Calculated properties

[HSE06 hybrid DFT] monoclinic Y(SeO₃)F (001) (space group P2₁/m), O-terminated, with Se beneath, from the bulk band edges: electron affinity (EA) = 2.06 eV
[r2SCAN+rVV10] monoclinic ZnIn₂SeS₃ (space group P2/m): formation energy = -0.80 eV/atom